{"compound": "CH3OH* → CH3O* + H* on the Si-terminated TaSi2(10-12) surface", "method": "harmonic transition-state theory on r2SCAN+rVV10//rev-vdW-DF2", "remark": "the same calculation in rev-vdW-DF2 missed its lab check on barriers; the surface itself rearranges", "log10 of the forward rate constant in s⁻¹ (200 °C)": 9.4, "log10 of the forward rate constant in s⁻¹ (300 °C)": 10.1, "log10 of the forward rate constant in s⁻¹ (400 °C)": 10.6, "log10 of the backward rate constant in s⁻¹ (300 °C, per site at unit coverages)": -1.7, "log10 of the reaction probability per collision from the gas (300 °C)": -0.9}
{"compound": "the reaction CH2CHCHCCCH2* → CH2CCCHCHCH* + H* on Al/Ir-terminated IrAl(110)", "method": "harmonic transition-state theory on r2SCAN+rVV10//rev-vdW-DF2", "remark": "the same calculation in rev-vdW-DF2 missed its lab check on barriers", "log10 of the forward rate constant in s⁻¹ (200 °C)": 6.6, "log10 of the forward rate constant in s⁻¹ (300 °C)": 7.8, "log10 of the forward rate constant in s⁻¹ (400 °C)": 8.6, "log10 of the backward rate constant in s⁻¹ (300 °C, per site at unit coverages)": 5.6, "log10 of the reaction probability per collision from the gas (300 °C)": 0.0}
{"compound": "conversion of adsorbed CHCHC(CHC)CHC and adsorbed oxygen into adsorbed CCHC(CHC)CHC and adsorbed OH on Co(0001)", "method": "harmonic transition-state theory on RPBE//rev-vdW-DF2", "log10 of the forward rate constant in s⁻¹ (200 °C, per site at unit coverages)": 0.8, "log10 of the forward rate constant in s⁻¹ (300 °C, per site at unit coverages)": 3.0, "log10 of the forward rate constant in s⁻¹ (400 °C, per site at unit coverages)": 4.5, "log10 of the backward rate constant in s⁻¹ (300 °C, per site at unit coverages)": 5.6}
{"compound": "the reaction Ni(tmeda)Cl2* + AlH(CH3)2* → Ni(tmeda)Cl* + AlH(CH3)2Cl* on Al/Ni-terminated NiAl(110)", "system": "tmeda: tetramethylethylenediamine", "method": "harmonic transition-state theory on rev-vdW-DF2", "remark": "this method missed its lab check on barriers; only an estimate, as no saddle converged; further bonds break past the saddle", "log10 of the forward rate constant in s⁻¹ (200 °C, per site at unit coverages)": 7.8, "log10 of the forward rate constant in s⁻¹ (300 °C, per site at unit coverages)": 8.4, "log10 of the forward rate constant in s⁻¹ (400 °C, per site at unit coverages)": 8.9, "log10 of the backward rate constant in s⁻¹ (300 °C, per site at unit coverages)": 4.2}
{"compound": "reaction Al(CH3CH(CH2)CH3)(hfac)* → Al(CH3CH(CH2)CH3)* + hfac* on Al-terminated θ-CuAl2(001)", "system": "hfac: hexafluoroacetylacetonate", "method": "harmonic transition-state theory on optB88-vdW//rev-vdW-DF2", "remark": "the same calculation in rev-vdW-DF2 missed its lab check on barriers; the barrier may be too low, as DFT didn't follow the whole path", "log10 of the forward rate constant in s⁻¹ (200 °C)": -0.6, "log10 of the forward rate constant in s⁻¹ (300 °C)": 1.9, "log10 of the forward rate constant in s⁻¹ (400 °C)": 3.7}
{"compound": "the reaction Rh(acac)2* + O* → Rh(CH3C(O)CHC(CH2)O)(acac)* + OH* on Rh(211)", "system": "acac: acetylacetonate", "method": "harmonic transition-state theory on r2SCAN+rVV10//rev-vdW-DF2", "remark": "the same calculation in rev-vdW-DF2 missed its lab check on barriers; the barrier may be too low, as DFT didn't follow the whole path; the slab's lower magnetic state isn't used", "log10 of the forward rate constant in s⁻¹ (200 °C, per site at unit coverages)": 1.2, "log10 of the forward rate constant in s⁻¹ (300 °C, per site at unit coverages)": 3.1, "log10 of the forward rate constant in s⁻¹ (400 °C, per site at unit coverages)": 4.4, "log10 of the backward rate constant in s⁻¹ (300 °C, per site at unit coverages)": -2.1}
{"compound": "the reaction SiCl2CH3* → CH3* + SiCl2* on Co/Si-terminated CoSi(100)", "method": "harmonic transition-state theory on RPBE//rev-vdW-DF2", "log10 of the forward rate constant in s⁻¹ (200 °C)": 0.6, "log10 of the forward rate constant in s⁻¹ (300 °C)": 2.7, "log10 of the forward rate constant in s⁻¹ (400 °C)": 4.1, "log10 of the backward rate constant in s⁻¹ (300 °C, per site at unit coverages)": 7.9}
{"compound": "CHCHCHCHCH(ads) → CHCHCCHCH(ads) + H(ads) on Si-terminated PtSi(011) (axes b < a < c)", "method": "harmonic transition-state theory on RPBE//rev-vdW-DF2", "log10 of the forward rate constant in s⁻¹ (200 °C)": 3.7, "log10 of the forward rate constant in s⁻¹ (300 °C)": 5.2, "log10 of the forward rate constant in s⁻¹ (400 °C)": 6.3, "log10 of the backward rate constant in s⁻¹ (300 °C, per site at unit coverages)": 4.3}
{"compound": "the reaction Al(C2H5)3Br* → Al(C2H5)2Br* + C2H5* on Al-terminated Al3Ta(110)", "method": "harmonic transition-state theory on RPBE//rev-vdW-DF2", "remark": "only an estimate, as no saddle converged", "log10 of the forward rate constant in s⁻¹ (200 °C)": 8.2, "log10 of the forward rate constant in s⁻¹ (300 °C)": 9.1, "log10 of the forward rate constant in s⁻¹ (400 °C)": 9.7, "log10 of the backward rate constant in s⁻¹ (300 °C, per site at unit coverages)": 6.1}
{"compound": "CHOH* → COH* + H* on the N-terminated ε-TaN(10-11) surface", "method": "harmonic transition-state theory on optB88-vdW//rev-vdW-DF2", "remark": "the same calculation in rev-vdW-DF2 missed its lab check on barriers", "log10 of the forward rate constant in s⁻¹ (200 °C)": 6.8, "log10 of the forward rate constant in s⁻¹ (300 °C)": 8.0, "log10 of the forward rate constant in s⁻¹ (400 °C)": 8.9, "log10 of the backward rate constant in s⁻¹ (300 °C, per site at unit coverages)": 3.4}
{"compound": "H transfer from adsorbed CH2CH to the Si/Ti-terminated C54-TiSi2(131) surface (unit cell with a < b < c) to give CH2C* and H*", "method": "harmonic transition-state theory on rev-vdW-DF2", "remark": "this method missed its lab check on barriers", "log10 of the forward rate constant in s⁻¹ (200 °C)": 6.4, "log10 of the forward rate constant in s⁻¹ (300 °C)": 7.6, "log10 of the forward rate constant in s⁻¹ (400 °C)": 8.5, "log10 of the backward rate constant in s⁻¹ (300 °C, per site at unit coverages)": 8.9}
{"compound": "dissociation of adsorbed Ru(CH3C(CH)C(CH2)CH3)(CO)3 into adsorbed Ru(CO)3 and adsorbed CH3C(CH)C(CH2)CH3 on Ru(10-11)", "method": "harmonic transition-state theory on r2SCAN+rVV10//rev-vdW-DF2", "remark": "the same calculation in rev-vdW-DF2 missed its lab check on barriers", "log10 of the forward rate constant in s⁻¹ (200 °C)": 10.3, "log10 of the forward rate constant in s⁻¹ (300 °C)": 10.5, "log10 of the forward rate constant in s⁻¹ (400 °C)": 10.7}
{"compound": "SiBr2Cl(ads) → SiBrCl(ads) + Br(ads) on Si-terminated tetragonal WSi2(112)", "method": "harmonic transition-state theory on RPBE//rev-vdW-DF2", "log10 of the forward rate constant in s⁻¹ (200 °C)": 7.6, "log10 of the forward rate constant in s⁻¹ (300 °C)": 8.4, "log10 of the forward rate constant in s⁻¹ (400 °C)": 9.0, "log10 of the backward rate constant in s⁻¹ (300 °C, per site at unit coverages)": 5.7}
{"compound": "H-transfer step from adsorbed CH2CHCCH to the Ir(211) surface, CH2CHCCH* → CHCHCCH* + H*", "method": "harmonic transition-state theory on rev-vdW-DF2", "remark": "this method missed its lab check on barriers", "log10 of the forward rate constant in s⁻¹ (200 °C)": 7.1, "log10 of the forward rate constant in s⁻¹ (300 °C)": 8.2, "log10 of the forward rate constant in s⁻¹ (400 °C)": 8.9, "log10 of the backward rate constant in s⁻¹ (300 °C, per site at unit coverages)": 5.4, "log10 of the reaction probability per collision from the gas (300 °C)": 0.0}
{"compound": "the reaction N2* → 2 N* on Ni/Si-terminated NiSi(111)", "method": "harmonic transition-state theory on rev-vdW-DF2", "remark": "this method missed its lab check on barriers", "log10 of the forward rate constant in s⁻¹ (200 °C)": 2.1, "log10 of the forward rate constant in s⁻¹ (300 °C)": 4.1, "log10 of the forward rate constant in s⁻¹ (400 °C)": 5.5, "log10 of the backward rate constant in s⁻¹ (300 °C, per site at unit coverages)": -6.0, "log10 of the reaction probability per collision from the gas (300 °C)": -10.7}
{"compound": "reaction of adsorbed Al(N(CH3)2)3 with adsorbed TiBr4 to form adsorbed Al(N(CH3)2)3Br and TiBr3 on the Al-terminated (110) surface of γ-TiAl", "method": "harmonic transition-state theory on rev-vdW-DF2", "remark": "this method missed its lab check on barriers; the program warned about an electronic state", "log10 of the forward rate constant in s⁻¹ (200 °C, per site at unit coverages)": 2.7, "log10 of the forward rate constant in s⁻¹ (300 °C, per site at unit coverages)": 4.5, "log10 of the forward rate constant in s⁻¹ (400 °C, per site at unit coverages)": 5.8, "log10 of the backward rate constant in s⁻¹ (300 °C, per site at unit coverages)": 7.7}
{"compound": "cyclo[C(CHCH3)CHCH(O)CHCHCH]* → cyclo[C(CHCH2)CHCH(O)CHCHCH]* + H* on Mo(111)", "method": "harmonic transition-state theory on rev-vdW-DF2", "remark": "this method missed its lab check on barriers", "log10 of the forward rate constant in s⁻¹ (200 °C)": 11.1, "log10 of the forward rate constant in s⁻¹ (300 °C)": 11.5, "log10 of the forward rate constant in s⁻¹ (400 °C)": 11.7, "log10 of the backward rate constant in s⁻¹ (300 °C, per site at unit coverages)": 6.9}
{"compound": "CH2CH* → C2H2* + H* on the Si-terminated NbSi2(10-12) surface", "method": "harmonic transition-state theory on optB88-vdW//rev-vdW-DF2", "remark": "the same calculation in rev-vdW-DF2 missed its lab check on barriers; the barrier may be far too high, as the path may not begin at the reactant's lowest pose", "log10 of the forward rate constant in s⁻¹ (200 °C)": 7.0, "log10 of the forward rate constant in s⁻¹ (300 °C)": 8.0, "log10 of the forward rate constant in s⁻¹ (400 °C)": 8.7, "log10 of the backward rate constant in s⁻¹ (300 °C, per site at unit coverages)": 6.3}
{"compound": "the reaction W(C2H5)* → W* + C2H5* on W(110)", "method": "harmonic transition-state theory on optB88-vdW//rev-vdW-DF2", "remark": "the same calculation in rev-vdW-DF2 missed its lab check on barriers", "log10 of the forward rate constant in s⁻¹ (200 °C)": 9.4, "log10 of the forward rate constant in s⁻¹ (300 °C)": 10.0, "log10 of the forward rate constant in s⁻¹ (400 °C)": 10.4, "log10 of the backward rate constant in s⁻¹ (300 °C, per site at unit coverages)": 8.6}
{"compound": "AlI2(ads) → AlI(ads) + I(ads) on CoAl(110) with mixed Al/Co termination", "method": "harmonic transition-state theory on r2SCAN+rVV10//rev-vdW-DF2", "remark": "the same calculation in rev-vdW-DF2 missed its lab check on barriers; a bond is so stretched that an adsorbate may be little more than its pieces; the slab's lower magnetic state isn't used", "log10 of the forward rate constant in s⁻¹ (200 °C)": 10.7, "log10 of the forward rate constant in s⁻¹ (300 °C)": 11.1, "log10 of the forward rate constant in s⁻¹ (400 °C)": 11.3}
{"compound": "MoOBr3* → MoOBr2* + Br* on the Mo/Si-terminated (110) surface of tetragonal MoSi2", "method": "harmonic transition-state theory on rev-vdW-DF2", "remark": "this method missed its lab check on barriers", "log10 of the forward rate constant in s⁻¹ (200 °C)": 9.7, "log10 of the forward rate constant in s⁻¹ (300 °C)": 10.3, "log10 of the forward rate constant in s⁻¹ (400 °C)": 10.6, "log10 of the backward rate constant in s⁻¹ (300 °C, per site at unit coverages)": 11.3}
{"compound": "the reaction TiCpNCl2* → TiNCl2* + (Cp)* on N/Ti-terminated TiN(100)", "method": "harmonic transition-state theory on r2SCAN+rVV10//rev-vdW-DF2", "remark": "the same calculation in rev-vdW-DF2 missed its lab check on barriers", "log10 of the forward rate constant in s⁻¹ (200 °C)": -7.2, "log10 of the forward rate constant in s⁻¹ (300 °C)": -3.7, "log10 of the forward rate constant in s⁻¹ (400 °C)": -1.3, "log10 of the backward rate constant in s⁻¹ (300 °C, per site at unit coverages)": -5.5}
{"compound": "splitting of surface-bound Al(N(CH3)2)I into adsorbed Al(N(CH3)2) and one iodine adatom on an Al3Ti(110) slab terminated by aluminum", "method": "harmonic transition-state theory on rev-vdW-DF2", "remark": "this method missed its lab check on barriers", "log10 of the forward rate constant in s⁻¹ (200 °C)": 1.8, "log10 of the forward rate constant in s⁻¹ (300 °C)": 3.7, "log10 of the forward rate constant in s⁻¹ (400 °C)": 5.0, "log10 of the backward rate constant in s⁻¹ (300 °C, per site at unit coverages)": 10.2}
{"compound": "SiClCH3* dissociation to SiCH3* + Cl* over the Ru/Si-terminated CsCl-type RuSi(110) slab", "method": "harmonic transition-state theory on r2SCAN+rVV10//rev-vdW-DF2", "remark": "the same calculation in rev-vdW-DF2 missed its lab check on barriers", "log10 of the forward rate constant in s⁻¹ (200 °C)": 7.6, "log10 of the forward rate constant in s⁻¹ (300 °C)": 8.4, "log10 of the forward rate constant in s⁻¹ (400 °C)": 9.1, "log10 of the backward rate constant in s⁻¹ (300 °C, per site at unit coverages)": 11.3}